First-principles data

ZnAs (zinc monoarsenide) [Pbca], [010] axis strained uniaxially by -2.4% by PBEsol (remark: without LO-TO splitting) => highest phonon wavenumber at q = 0 (without LO–TO splitting) 255 cm^-1